First-principles data

* ScZr₈Cd intermetallic [P2₁/m]: r2SCAN average volume per atom 23.1 Å³ per atom
* β-potassium tetrafluoroargentate(II): r²SCAN+rVV10 (remark: the magnetic order is undecided) magnetic moment per atom 0.14 μB per atom
* TiFeCo₂Al₂ intermetallic [P-3m1]: r2SCAN theoretical density 6.50 g cm⁻³, signed distance to the hull of all other phases (positive above) 34 meV atom⁻¹, cohesion energy 4.79 eV atom⁻¹
* Mn4Co4SiP3 [Pm]: r2SCAN maximum local magnetic moment 3.25 μ_B, magnetization 1.14 T, spin polarization ratio at the Fermi energy (absolute value) 60 %, energy of the lowest non-ferromagnetic order relative to the ferromagnetic state 26 meV per magnetic atom
* Pd₅CdAs (palladium cadmium arsenide) [P4/mmm]: r2SCAN K_0 154 GPa
* Ca₂Rh₃ZnP₄ (calcium rhodium zinc phosphide) [P-4m2]: r2SCAN theoretical density 6.08 g cm⁻³, signed distance to the hull of all other phases (positive above) 116 meV atom⁻¹, cohesion energy 4.47 eV atom⁻¹, density of states at the Fermi energy 0.29 per eV per atom
* ordered Be₃As₁.₅P₀.₅ [Ia-3]: r2SCAN formation energy from the elements -0.18 eV atom⁻¹
* Mo₂O₅ (molybdenum pentoxide) [Fddd]: r²SCAN+U maximum altermagnetic splitting ΔE_max 1.51 eV, average altermagnetic spin splitting 0.581 eV, energy of the lowest non-altermagnetic order relative to the lowest altermagnetic order 2.8 meV per magnetic atom
* CsRbSe [Pnma]: r²SCAN+rVV10 rigidity modulus 7 GPa, Young's modulus E 19 GPa
* Cu₄Mg₅S₇ (copper magnesium sulfide) [P-3m1]: r2SCAN average volume per atom 16.2 Å³ per atom
* Y2Te3 [P-4m2]: r2SCAN average volume per atom 31.7 Å³ per atom
* TlCuThSe₃ (thallium copper thorium selenide) [Cmcm]: HSE06 theoretical VBM–CBM gap 2.42 eV